Computed values

Task: estimate the DFT-r2SCAN result for an O dangling bond (backed by one Si) with F in place of the O near the interface of SiO2 on Si0.75Ge0.25(001) strained to Si (at a depth of 5.4 Å in amorphous SiO₂ from interface 1) (remark: one site in one model; shallow levels aren't counted).
Answer: stable charge across the gap of Si0.75Ge0.25 0.00 e